When ordered TlMg0.5Zn0.5H3 [Fm-3m] (+0.8% biaxial strain in the (110) plane) is calculated with DFT-LDA, the average electron effective mass is 0.25 m0.